Simulation summary

r2SCAN+U run on LuO3V (Fddd, orthorhombic) finished: enthalpy of formation = -3.16 eV atom⁻¹
r2SCAN run on BiF4Tl (R-3m, rhombohedral) finished: enthalpy of formation = -2.35 eV atom⁻¹
PBE run on AlCs2NaSb2 (Ibam, orthorhombic) finished: enthalpy of formation = -0.49 eV atom⁻¹
r2SCAN run on N3TaZr (Pnma, orthorhombic) finished: enthalpy of formation = -1.45 eV atom⁻¹
r2SCAN run on AsMnSbSr (I4/mmm, tetragonal) finished: enthalpy of formation = -0.89 eV atom⁻¹
r2SCAN+rVV10 run on tetraphosphorus heptoxide (P4O7) (P21/c, monoclinic) finished: enthalpy of formation = -1.81 eV atom⁻¹
PBE run on CaK4Sb2 (P-4m2, tetragonal) finished: enthalpy of formation = -0.41 eV atom⁻¹
r2SCAN run on B2ReW3 (Fmm2, orthorhombic) finished: enthalpy of formation = -0.26 eV atom⁻¹
PBE run on La2O7SrTi2 (I4/mmm, tetragonal) finished: enthalpy of formation = -3.14 eV atom⁻¹
r2SCAN+rVV10 run on CoCsI4Na (I-4, tetragonal) finished: enthalpy of formation = -1.02 eV atom⁻¹
r2SCAN+U run on BrF2Mn (P4/mmm, tetragonal) finished: enthalpy of formation = -2.06 eV atom⁻¹
r2SCAN+rVV10 run on V2(SO4)3 (P1) finished: enthalpy of formation = -1.77 eV atom⁻¹